orthorhombic LaTiO3 / r²SCAN+U / quadrupole coupling size (Ti) 34.4 MHz / highest NQR line (Ti) 6.70 MHz
Sr2TiMoO6 (C2/m) / r²SCAN+U / quadrupole coupling size (Ti) 12.6 MHz / highest NQR line (Ti) 2.68 MHz / field gradient Vzz (Mo) -10.8 ×10²¹ V/m² / field gradient's asymmetry (Mo) 0.02 / quadrupole coupling size (Mo) 5.72 MHz / highest NQR line (Mo) 1.72 MHz
monoclinic Ni8SbAs2 (C2/m, no. 12) / r²SCAN / quadrupole coupling size (As) 74.5 MHz / highest NQR line (As) 39.4 MHz
BaZn(CO3)2 (R-3) / r²SCAN / quadrupole coupling size (O) 7.91 MHz / highest NQR line (O) 2.11 MHz
monoclinic CuP4Se3Cl (P21/c, no. 14) / r²SCAN+rVV10 / quadrupole coupling size (Cl) 19.4 MHz / highest NQR line (Cl) 10.7 MHz
orthorhombic BaIn2GaSn (Imm2, no. 44) / r²SCAN / quadrupole coupling size (Ga) 21.8 MHz / highest NQR line (Ga) 12.0 MHz / field gradient Vzz (Sn) 3.39 ×10²¹ V/m² / field gradient's asymmetry (Sn) 0.73
rhombohedral La8Ge3SbTe4 (R-3m, no. 166) / r²SCAN+rVV10 / quadrupole coupling size (Sb) 30.7 MHz / highest NQR line (Sb) 9.22 MHz
orthorhombic MgIr2B2 (Fddd, no. 70) / r²SCAN / quadrupole coupling size (B) 1.78 MHz / highest NQR line (B) 0.991 MHz
orthorhombic CaMg14CrO16 (Pmmm, no. 47) / r²SCAN+U / quadrupole coupling size (Cr) 34.5 MHz / highest NQR line (Cr) 18.5 MHz
rhombohedral Na3LiNp3Se8 (R-3m, no. 166) / r²SCAN+rVV10 / quadrupole coupling size (Li) 0.021 MHz / highest NQR line (Li) 0.010 MHz
MgAu8Zn2 (C2/m) / r²SCAN / quadrupole coupling size (Zn) 6.75 MHz / highest NQR line (Zn) 1.88 MHz
tetragonal MnPdCu2 (P4/mmm, no. 123) / r²SCAN / quadrupole coupling size (Pd) 24.5 MHz / highest NQR line (Pd) 7.34 MHz / field gradient Vzz (Cu) 2.79 ×10²¹ V/m² / field gradient's asymmetry (Cu) 0.39 / quadrupole coupling size (Cu) 14.8 MHz / highest NQR line (Cu) 7.61 MHz
tetragonal Ni2IrGe (P4/mmm, no. 123) / r²SCAN / quadrupole coupling size (Ge) 24.8 MHz / highest NQR line (Ge) 4.13 MHz
MgCu4Sb2 (P42/mnm) / r²SCAN / quadrupole coupling size (Cu) 7.72 MHz / highest NQR line (Cu) 4.10 MHz / field gradient Vzz (Sb) 14.1 ×10²¹ V/m² / field gradient's asymmetry (Sb) 0.60 / quadrupole coupling size (Sb) 186 MHz / highest NQR line (Sb) 52.5 MHz
orthorhombic (SF3)(BF4) (Pnma, no. 62) / r²SCAN+rVV10 / quadrupole coupling size (S) 38.1 MHz / highest NQR line (S) 19.1 MHz
hexagonal SrMg2In3 (P63/mmc, no. 194) / r²SCAN / quadrupole coupling size (Mg) 4.65 MHz / highest NQR line (Mg) 1.39 MHz
trigonal SrBiTeO6 (P-31c, no. 163) / r²SCAN / quadrupole coupling size (O) 6.40 MHz / highest NQR line (O) 1.75 MHz
tetragonal BaZn2SnSi (I4mm, no. 107) / r²SCAN / quadrupole coupling size (Zn) 5.99 MHz / highest NQR line (Zn) 1.62 MHz / field gradient Vzz (Sn) 10.1 ×10²¹ V/m² / field gradient's asymmetry (Sn) 0.00 / field gradient Vzz (Si) 2.59 ×10²¹ V/m² / field gradient's asymmetry (Si) 0.00
tetragonal Sc2NbMn5B2 (P4/mbm, no. 127) / r²SCAN / quadrupole coupling size (Nb) 5.69 MHz / highest NQR line (Nb) 0.948 MHz / field gradient Vzz (B) -0.37 ×10²¹ V/m² / field gradient's asymmetry (B) 0.01 / quadrupole coupling size (B) 0.362 MHz / highest NQR line (B) 0.181 MHz
monoclinic NaIBr4 (C2/c, no. 15) / r²SCAN+rVV10 / quadrupole coupling size (I) 2642 MHz / highest NQR line (I) 793 MHz
tetragonal Cs4HfS4 (I-42m, no. 121) / r²SCAN+rVV10 / quadrupole coupling size (Hf) 126 MHz / highest NQR line (Hf) 27.1 MHz / field gradient Vzz (S) -0.22 ×10²¹ V/m² / field gradient's asymmetry (S) 0.37 / quadrupole coupling size (S) 0.372 MHz / highest NQR line (S) 0.190 MHz
tetragonal EuNi2Si2N (I4/mmm, no. 139) / r²SCAN / quadrupole coupling size (Ni) 10.9 MHz / highest NQR line (Ni) 5.45 MHz / field gradient Vzz (Si) -0.65 ×10²¹ V/m² / field gradient's asymmetry (Si) 0.02 / field gradient Vzz (N) 0.37 ×10²¹ V/m² / field gradient's asymmetry (N) 0.03
Rb2CuBrF6 (I4/mmm) / r²SCAN / quadrupole coupling size (Cu) 118 MHz / highest NQR line (Cu) 59.1 MHz / field gradient Vzz (Br) 143 ×10²¹ V/m² / field gradient's asymmetry (Br) 0.00 / quadrupole coupling size (Br) 1068 MHz / highest NQR line (Br) 534 MHz
tetragonal V2MoPt (P4/mmm, no. 123) / r²SCAN / quadrupole coupling size (Mo) 3.24 MHz / highest NQR line (Mo) 0.973 MHz
tetragonal ordered LaRh2Sn1.5Ge0.5 (P-4m2, no. 115) / r²SCAN / quadrupole coupling size (Ge) 28.3 MHz / highest NQR line (Ge) 4.71 MHz
orthorhombic Ti2Ta2NbB6 (Cmmm, no. 65) / r²SCAN / quadrupole coupling size (Ta) 657 MHz / highest NQR line (Ta) 138 MHz / field gradient Vzz (Nb) 5.67 ×10²¹ V/m² / field gradient's asymmetry (Nb) 0.59 / quadrupole coupling size (Nb) 43.9 MHz / highest NQR line (Nb) 7.11 MHz
BaCa4Cu2N4 (P4/ncc) / r²SCAN / quadrupole coupling size (Ca) 4.68 MHz / highest NQR line (Ca) 0.990 MHz / field gradient Vzz (Cu) -13.6 ×10²¹ V/m² / field gradient's asymmetry (Cu) 0.17 / quadrupole coupling size (Cu) 72.5 MHz / highest NQR line (Cu) 36.4 MHz
La4MgIn2 (R-3m) / r²SCAN / quadrupole coupling size (In) 24.7 MHz / highest NQR line (In) 4.12 MHz
CaNi2Ge (Pmmn) / r²SCAN / quadrupole coupling size (Ni) 17.2 MHz / highest NQR line (Ni) 8.78 MHz / field gradient Vzz (Ge) 10.5 ×10²¹ V/m² / field gradient's asymmetry (Ge) 0.35 / quadrupole coupling size (Ge) 49.8 MHz / highest NQR line (Ge) 8.21 MHz
rhombohedral CsCo2InCl8 (R-3, no. 148) / r²SCAN+U+rVV10 / quadrupole coupling size (Co) 9.27 MHz / highest NQR line (Co) 1.99 MHz / field gradient Vzz (In) -0.26 ×10²¹ V/m² / field gradient's asymmetry (In) 0.00 / quadrupole coupling size (In) 4.91 MHz / highest NQR line (In) 0.819 MHz
orthorhombic Ti2Ru3Ge (Cmmm, no. 65) / r²SCAN / quadrupole coupling size (Ge) 27.0 MHz / highest NQR line (Ge) 4.49 MHz
tetragonal Sr2MgAg3As4 (P-4m2, no. 115) / r²SCAN / quadrupole coupling size (Mg) 0.586 MHz / highest NQR line (Mg) 0.176 MHz